Simulation summary

Crystal, Space group, System, Method, Remark, Result
Al4PAs2Sb, "Amm2, orthorhombic", -, PBE+D3(BJ), -, hole conductivity effective mass (directional harmonic mean) 0.240 m_0
ordered Sn0.25Si0.75, "C2/m, monoclinic", -, BLYP, -, computed lowest direct bandgap 0.656 eV
RuCo5Cu, "P-6m2, hexagonal", -, DFT-PBE, -, D(E) averaged from about 0.4 eV below to about 0.4 eV above EF 1.072 states/eV per atom; spin polarisation of the electronic states near the Fermi level -37.50 %; highest spin moment of any atom 1.659 μB
ordered Ge0.9Si0.1, "R3m, rhombohedral", -, DFT-PBEsol, -, unit-cell parameter a 3.995 Å; unit cell dimension c 48.85 Å; ρ 5.031 g/cm³; average nearest-neighbor distance 2.437 Å
ordered HfS0.5Se1.5, "P3m1, trigonal", -, rev-vdW-DF2, -, hole conductivity effective mass (directional harmonic mean) 0.263 m_0; G_VRH 25.37 GPa; Hill-averaged Young's modulus 62.08 GPa; C11 128.6 GPa; C12 25.87 GPa
TiMo, "Cmmm, orthorhombic", -, DFT (LDA), -, V/N 15 A^3/atom
TaNbTiN3, "P-6m2, hexagonal", -, revTPSS, -, D(E) averaged from about 0.4 eV below to about 0.4 eV above EF 0.354 states/eV per atom
MgSnCSe, "R3m, rhombohedral", uniaxial [11-20] strain of -2.4%, DFT-PBEsol, -, mean transverse strain ε_trans 0.690 %
wurtzite InSb, P63mc, -1.5% biaxial strain in the (0001) plane, DFT-PBE, -, strain energy Es 4.557 meV atom⁻¹; half-trace of the in-plane stress tensor (compression negative) -1.321 GPa
LuRbTe2, "I4/mcm, tetragonal", -, SevenNet-0 (machine-learned potential), -, G_VRH 5.62 GPa; Hill-averaged Young's modulus 14.63 GPa; C11 17.03 GPa; C12 4.76 GPa; C13 7.12 GPa; C33 53.03 GPa
InGa5Al2P8, "Cm, monoclinic", -, PBE+D4, -, conduction-band effective mass 0.14 m_0
ScLuO3, P3m1, -, MACE-MPA-0 (machine-learned potential), -, C11 268.2 GPa; C12 147.4 GPa; C13 107.9 GPa; C33 190.0 GPa; C44 85.76 GPa
silver sulfide, "Cmcm, orthorhombic", uniaxial [100] strain of -3%, MACE-MPA-0+D3(BJ) (machine-learned potential), doubtful: it relaxed to a cell whose proportions differ from the given one's by over 8%, strain energy Es 4.042 meV atom⁻¹; σ_uniaxial (tensile > 0) -2.210 GPa
ordered W0.25Mo0.75, "P2/m, monoclinic", "biaxial ε∥ = +3%, (001) plane", DFT-PBEsol, -, unit-cell parameter a 2.802 Å; lattice constant b 4.571 Å; unit cell dimension c 5.082 Å; ρ 12.25 g/cm³; average nearest-neighbor distance 2.660 Å; minimum first-shell coordination distance d_min of W 2.663 Å
ordered Ta0.375Nb0.625N, "Imm2, orthorhombic", uniaxial [001] strain of +1.2%, PET-OMAD-S (machine-learned potential), -, V/N 10 A^3/atom
ordered CuCl0.6Br0.4, "Immm, orthorhombic", -, PBE+rVV10L+U, -, conduction-band effective mass 0.23 m_0